First-principles data

bare hexagonal La2O3(0001), F atom (bonded to 2 La of the surface) of reacted ClF3 (split into ClF (on La) and 2 × F (on La)), coverage 0.83 per nm² | PBEsol ΔSCF on r²SCAN+rVV10 geometries (remark: not checked against measurements; other products may be lower; a little less sure, as it converged slowly) | core-level F 1s binding-energy shift (relative to F bonded to Cl in gaseous ClF3, a mean over 3 such atoms): -4.50 eV
tetragonal rutile O2Sn, N-N pair (N_O–N_O), charge -1, spin 1/2, about Cs symmetry, nucleus: Sn with 5 O at 2.04 to 2.09 Å and 1 N at 2.10 Å, 2.1 Å from the atom with the most spin | HSE06 hybrid DFT (remark: the isotropic part lacks core polarization) | isotropic ¹¹⁹Sn hyperfine coupling a: 303 MHz | axial ¹¹⁹Sn hyperfine coupling b (A∥ = a + 2b): 9.21 MHz
GaAlAs2 (P-4m2) with a substitutional Cd concentration of 3.4×10²⁰/cm³ (3.12% of Al lattice sites), ordered alloy, neutral dopants in a periodic supercell, undoped r2SCAN lattice parameters, without SOC | LAK on r²SCAN geometries (remark: not checked against measurements) | energy of the conduction valley at Γ relative to the band edge (undoped host): 0.144 eV | change on doping in the energy of the conduction valley at Γ relative to the band edge: -0.006 eV | energy of the conduction valley at 0.94 of the way from Γ to M relative to the band edge (undoped host): 0.248 eV | change on doping in the energy of the conduction valley at 0.94 of the way from Γ to M relative to the band edge: 0.011 eV
Ge(111) surface (space group Fd-3m, no. 227), 29.5 Å slab model cut between planes separated by 2.46 Å, positions optimized in a (1×1) cell, germanium site 0.77 Å deeper than the outermost atom | r2SCAN meta-GGA | outward displacement from the bulk site: 0.04 Å | lateral displacement from the bulk site: 0.00 Å | Bader charge: -0.02 e | shortest Ge-Ge distance: 2.445 Å | atomic magnetic moment: 0.03 μB
BiSbTe3 (space group P2/m, no. 10), Te-site Si (Si_Te), ordered alloy, 2n site with mixed 1 Sb / 2 Bi coordination, mean distance 3.04 Å, atoms exchanged with the pure elemental phases | HSE06 hybrid DFT (remark: an unsure finite-size correction; not checked against measurements) | formation energy with Fermi level in mid gap: 1.96 eV | most stable charge with Fermi level in mid gap: -2 e | formation energy with Fermi level at valence band top (charge 0): 2.12 eV | formation energy with Fermi level at valence band top (charge -2): 2.60 eV
In-Ga-O in the amorphous phase (In:Ga at. ratio 1:2), Ga atom (bonded to 4 O at 1.85 to 1.89 Å), defect-free quenched configuration #7 | HSE06 on r²SCAN geometries (remark: such values missed their lab check; a learned potential made the glass) | quadrupole coupling C_Q of ⁷¹Ga: -16.5 MHz
amorphous In-Ga-Zn oxide (In:Ga:Zn = 1:4:1), In atom (bonded to 6 O; 3.95 Å from the defect) at an O vacancy holding one H (charge +1; as H on metal; the missing O was bonded to 3 Ga; nearest metals Ga at 1.7 Å, Ga at 1.9 Å, Ga at 2.4 Å, Ga at 3.6 Å and Ga at 3.8 Å) | r2SCAN meta-GGA (remark: not checked against measurements; a learned potential made the glass; without the cell's charged background, about 0.2 eV higher per unit of positive charge; with the core hole its sign may differ) | initial-state In 1s binding-energy shift (relative to its element's mean in the defect-free film): -0.25 eV | initial-state In 1s binding-energy shift (relative to the same atom without the defect): 0.09 eV
α-cristobalite SiO2(101) with 4.9 single silanols per nm², W atom (in F4W; bonded to 4 F, and to 2 O of the surface) of the adsorbed product of the step O-H* + O-WF5* → (O)2WF4* + HF (earlier: WF6 binds at O-H and loses F as HF), coverage 0.61 per nm² | PBEsol ΔSCF on r²SCAN+rVV10 geometries (remark: not checked against measurements; the product may have lower forms; less sure, as electrons probably drifted into a level that the hole pulls down; less sure for a transition metal in a compound) | core-level W 4f7/2 binding-energy shift (relative to W bonded to 6 F in gaseous WF6): -2.28 eV
In-Ga-O in the amorphous phase (In:Ga at. ratio 1:5), H atom (neighbours Ga at 1.67 Å (which has 3 O), Ga at 1.76 Å (3 O); nearest O at 2.59 and 2.71 Å) at an O vacancy holding one H (charge +1; as H on metal; the missing O was bonded to 1 In and 2 Ga; nearest metals Ga at 1.6 Å, Ga at 2.0 Å, In at 2.5 Å, Ga at 3.3 Å and Ga at 3.6 Å) | HSE06 on r²SCAN geometries (remark: such values missed their lab check, which had only other elements; a learned potential made the glass) | quadrupole coupling C_Q of ²H: 0.077 MHz | field-gradient asymmetry η: 0.25
GaN, Zn-F pair (Zn_Ga–F_i), charge -1, Cs symmetry, atom: the defect's F, with 1 Zn, 4 Ga and 6 N as neighbours | r2SCAN meta-GGA | single-atom (Einstein) wavenumber (stiffest axis, with all other atoms held): 453 cm-1 | single-atom (Einstein) wavenumber (middle axis, with all other atoms held): 346 cm-1 | single-atom (Einstein) wavenumber (softest axis, with all other atoms held): 323 cm-1
gas-phase abstraction Rh(MeCp)(chd) + NH2 → Rh(cyclo[CH2CHCHCHCHCH])(MeCp) + NH3, chd: 1,3-cyclohexadiene | ωB97X-D3(BJ) | reaction entropy at 298 K and 1 bar: 12.4 J/(mol K) | zero-point contribution to the reaction enthalpy: 4.4 kJ/mol
HCOOH(ads) → CHOH(ads) + O(ads) on Mo(321) at a Cl precoverage of 7.2 nm⁻², lateral cell area: 1.11 nm² | harmonic transition-state theory on RPBE//rev-vdW-DF2 (remark: the layer rearranges into a higher form than its reference, and a lower one may exist; any barrier to entering the layer is left out) | log10 of the reaction probability per collision from the gas (300 °C, if the layer doesn't block it): -11.6
HNMe2 adsorbed on hydroxylated monoclinic ZrO2(001), with 7.5 bridging OH per nm², adsorbed without dissociation, 0.93/nm² | ωB97M-V//r²SCAN+rVV10 (remark: not checked against measurements) | adsorption energy (negative if bound): -1.18 eV
AlH(CH3)2I* → AlH(CH3)2* + I* on Al/Cu-terminated η2-CuAl(001) (axes b < c < a) | RPBE//rev-vdW-DF2 (remark: this method puts whole depositions too far uphill) | reaction energy (each species adsorbed separately): -0.06 eV
clean surface of amorphous HfO2, etch step *HfBr3 + HBr(g) → *HfBr3-Br + H (on 1 O), where Br is shared with Hf and Hf (HBr splitting its H-Br bond; once the site has reacted with 3 HBr), A = 1.19 nm² per surface cell | HSE06-D3(BJ)//r²SCAN+rVV10 (remark: not checked against measurements; a higher saddle may lie on the way; a lower path may exist; a surface atom is also pulled from its site; one patch of a glass that a learned potential made; other bonds change too; the product isn't quite the equation's; the saddle covers only a later part of the step; the saddle covers only part of the step; the saddle may be that of another motion) | reverse barrier: 0.82 eV
alpha-Al2O3 (space group R-3c, no. 167), Mg-N pair (Mg_Al–N_O), charge -1, spin 1/2, about C1 symmetry, nucleus: O with 4 Al at 1.85 to 1.98 Å, 2.63 Å from the atom with the most spin | HSE06 hybrid DFT | principal ¹⁷O hyperfine value (smallest in size): -4.16 MHz | principal ¹⁷O hyperfine value (middle in size): -4.18 MHz | principal ¹⁷O hyperfine value (largest in size): -20.7 MHz | core-polarization part of the isotropic ¹⁷O hyperfine coupling: 4.20 MHz